Computed values

## Ge1 In1 P1 (P63mc)
PBEsol results
average volume per atom: 21.0 Å^3/atom

## Zr4VC4 (I4/m)
PBEsol results
lowest Γ-point phonon frequency excluding acoustic modes (imaginary reported as negative): 208.8 cm^-1

## Sc2Pd3Ag (P4mm), -2% biaxial strain in the (001) plane
PBEsol results
average volume per atom: 16.5 Å^3/atom

## Al1 C1 Ti1 W1 (P-6m2), +1% axial strain in the [1-100] direction
PBEsol results
density of states within about 0.2 eV of the Fermi energy: 0.526 states/eV per atom
strain energy per atom: 1.121 meV atom⁻¹
uniaxial stress (tension positive): 2.914 GPa

## Rb3ClBr2 (P-3m1)
GW (G₀W₀@HSE06) results
computed minimum direct band gap: 7.459 eV

## Ag1 Al2 Ni1 (Fm-3m)
PBEsol results
average volume per atom: 13.7 Å^3/atom

## CaMg5Se6 (C2/m)
PBEsol+D3(BJ) results
computed minimum direct band gap: 2.304 eV

## La3 Ni1 Ru2 Sn3 (P-62m)
LDA results
computed energy band gap: 0.00 eV